With HSE, we obtain for amorphous 40.3Al2O3–21La2O3–38.7SiO2 (mol%) (remark: a learned potential made the glass) a calculated gap with tail states of 5.47 eV.
Calculations on amorphous 57.8SiO2–35.3SrO–7Al2O3 (mol%) with HSE (remark: a learned potential made the glass) yield a calculated gap with tail states of 5.27 eV.
Calculations on a-Mg0.63Si0.37O1.212N0.105 with HSE (remark: a learned potential made the glass) yield a calculated gap with tail states of 4.48 eV.
With HSE, we obtain for amorphous 91.3SiO2–8.7La2O3 (mol%) (remark: a learned potential made the glass) a calculated gap with tail states of 5.87 eV.
Calculations on amorphous 41.8Al2O3–58.2SiO2 (mol%) with HSE (remark: a learned potential made the glass) yield a calculated gap with tail states of 5.58 eV.
With HSE, we obtain for amorphous 28.6Al2O3–49.6SiO2–21.8Y2O3 (mol%) (remark: a learned potential made the glass) a calculated gap with tail states of 5.67 eV.
With HSE, we obtain for amorphous 40.7Al2O3–37.4SiO2–12.2La2O3–9.8Y2O3 (mol%) (remark: a learned potential made the glass) a calculated gap with tail states of 5.51 eV.
With r²SCAN, we obtain for amorphous Si51Mg40Ta9 oxide (remark: a learned potential made the glass) a calculated gap with tail states of 4.32 eV.
Calculations on amorphous 56.7Al2O3–33.3SiO2–10Sc2O3 (mol%) with HSE (remark: a learned potential made the glass) yield a calculated gap with tail states of 5.52 eV.
With HSE, we obtain for amorphous 41.7Al2O3–25Sc2O3–33.3SiO2 (mol%) (remark: a learned potential made the glass) a calculated gap with tail states of 5.59 eV.
Calculations on a-Si0.56Y0.44O1.599N0.12 with r²SCAN (remark: a learned potential made the glass) yield a calculated gap with tail states of 4.30 eV.
With r²SCAN, we obtain for amorphous 57MgO–43SiO2 (mol%) (remark: a learned potential made the glass) a calculated gap with tail states of 4.28 eV.
Calculations on a-Si0.53Al0.29Y0.18O1.611N0.103 with HSE (remark: a learned potential made the glass) yield a calculated gap with tail states of 5.06 eV.
Calculations on amorphous Si76Sc14Mg10 oxide with HSE (remark: a learned potential made the glass) yield a calculated gap with tail states of 5.64 eV.
Calculations on amorphous 73.4SiO2–16.5La2O3–10.1Al2O3 (mol%) with HSE (remark: a learned potential made the glass) yield a calculated gap with tail states of 5.88 eV.
Calculations on amorphous 76.3SiO2–15.6Ta2O5–8.1TiO2 (mol%) with HSE (remark: a learned potential made the glass) yield a calculated gap with tail states of 5.14 eV.
With HSE, we obtain for amorphous 43.5Al2O3–17.4La2O3–13Sc2O3–26.1SiO2 (mol%) (remark: a learned potential made the glass) a calculated gap with tail states of 5.55 eV.
Calculations on a-Si0.94Al0.06O1.716N0.17 with HSE (remark: a learned potential made the glass) yield a calculated gap with tail states of 5.14 eV.
Calculations on amorphous 58.2SiO2–27.7La2O3–14.2Al2O3 (mol%) with HSE (remark: a learned potential made the glass) yield a calculated gap with tail states of 5.66 eV.
Calculations on a-Si0.78Ta0.22O1.457N0.435 with HSE (remark: a learned potential made the glass) yield a calculated gap with tail states of 3.43 eV.
Calculations on a-Al0.52Si0.4Sr0.08O1.4N0.173 with HSE (remark: a learned potential made the glass) yield a calculated gap with tail states of 4.69 eV.
Calculations on a-Si0.6Al0.4O0.9N0.6 with HSE (remark: a learned potential made the glass) yield a calculated gap with tail states of 4.61 eV.
Calculations on amorphous 75.8SiO2–24.2Ta2O5 (mol%) with HSE (remark: a learned potential made the glass) yield a calculated gap with tail states of 5.31 eV.
Calculations on amorphous 36.5Al2O3–54SiO2–9.5La2O3 (mol%) with HSE (remark: a learned potential made the glass) yield a calculated gap with tail states of 5.72 eV.